Computed values

| Crystal | Symmetry | System | Theory | Remark | Result | measured |
|---|---|---|---|---|---|---|
| antifluorite Mg₂Ge | - | under biaxial strain of +1% in the (111) plane | HSE | - | unit-cell edge length a 6.414 angstrom; crystallographic density Dx 3.052 g/cm^3; mean nearest-neighbour distance 2.755 angstrom; shortest Ge nearest-neighbour distance 2.755 angstrom; longest Ge bond length in the first coordination shell 2.785 angstrom; perpendicular strain ε⊥ along the (111) normal -0.423 % | unstrained Mg2Ge (antifluorite, Fm-3m): a = 6.38 Å (298 K); unstrained Mg2Ge (cubic, Fm-3m): density 3.09 g/cm³ |
| γ-CsPbI3 | Pnma | +0.75% biaxial strain in the (001) plane | HSE | - | longest Cs bond length in the first coordination shell 4.565 angstrom | - |
| Sc3PtAu2 | P4/mmm | - | OFR2 | - | E_form -0.96 eV/atom | - |
| RbBaP | F4̄3m, cubic | - | HSE | - | crystallographic density Dx 3.584 g/cm^3; mean nearest-neighbour distance 3.367 angstrom; unit-cell edge length a 7.777 angstrom; ⟨d⟩ from the Rb site to its 4 NNs 3.367 angstrom | - |
| OsO₂F₄ | P6₁, hexagonal | (0001)-plane biaxial strain: +1.5%, cell clamped out of plane | PET-OMAD-S+D3(BJ) (machine-learned potential) | without LO-TO splitting | ω_max(Γ) 1005 cm-1 | - |
| MnFe₂Al | P4/mmm, tetragonal | - | HSE | doubtful | E_form -0.08 eV/atom | - |
| Lu₆ZnIn₂ | P6̄2m, hexagonal | - | PET-OMat-S (machine-learned potential) | - | C44 32.38 GPa; isotropic Poisson ratio (VRH) 0.338; vL (polycrystal) 2.937 km/s; aggregate shear-wave velocity VS 1.452 km/s; Debye characteristic temperature from elastic data 163.4 K | - |
| Mo₂SSe₃ | Pm, monoclinic | - | r2SCAN+rVV10 | - | E_form -0.71 eV/atom | - |
| Ni₄Au₂Ag₃ | C2/m, monoclinic | - | GGA-PBEsol | - | magnetic moment per atom 0.08 μB per atom | - |
| UCo₂Si₂ | Fmmm, orthorhombic | under biaxial strain of +2% in the (001) plane | GGA-PBEsol | - | longest Si bond length in the first coordination shell 2.349 angstrom; perpendicular strain ε⊥ along the (001) normal -2.466 % | - |
| Ga₄Al₂N₅P | Cm, monoclinic | at 4 GPa | r²SCAN | - | median energy of optical excitations 7.228 eV | - |
| C₁₀H₂₂Cl₄Se₂Sn | C2/c, monoclinic | at 0.5 GPa | TM | - | calculated minimum direct band gap 3.168 eV | - |
| ZnMoF6 | P4/mmm | P4/mmm order with 67% unlike pairs | HSE | - | maximum site-projected spin moment 1.733 μ_B | - |
| NbRuCo4 | F-43m | - | LDA | doubtful | atomic volume 11.5 Å3/atom | - |
| Cs₂Na₂HgSb₂ | R3̄m, rhombohedral | - | PET-MAD-S 1.6 (machine-learned potential) | - | E_form -0.48 eV/atom | - |
| TiMo₃ | Fm3̄m, cubic | - | GGA-PBEsol | - | calculated bandgap 0.00 eV | - |
| Ru3PtAl4 | R-3m | -1.5% biaxial strain in the (0001) plane | PET-OMat-S (machine-learned potential) | - | strain energy per atom 7.700 meV/atom; mean in-plane stress (negative in compression) -6.107 GPa | - |
| Sc2TiAs3 | P-3m1 | - | r²SCAN | - | atomic volume 19.4 Å3/atom | - |
| Y₂ZrIr₃ | P4/mmm, tetragonal | - | r²SCAN | - | calculated bandgap 0.00 eV | - |
| Nb₂Co | P3̄m1, trigonal | - | PET-OMat-S (machine-learned potential) | - | atomic volume 15.8 Å3/atom | - |
| Mo₃VSe₃Te₅ | P3m1, trigonal | - | MS1 | - | DOS within ~0.4 eV of EF 0.121 states/eV per atom; spin polarization near EF 25.22 %; maximum site-projected spin moment 1.141 μ_B | - |
| Cr₄Mg | I4/m, tetragonal | - | WC | - | DOS within ~0.2 eV of EF 0.862 states/eV per atom | - |
| KBa₂O₆Cl | R3̄m, rhombohedral | - | r2SCAN50 | - | calculated bandgap 7.60 eV | - |
| Sr₂HfS₄ | Pbam, orthorhombic | - | r²SCAN | - | calculated minimum direct band gap 1.873 eV | - |